Mg3ZnO2S2 (C2, monoclinic); r²SCAN; static permittivity: 7.5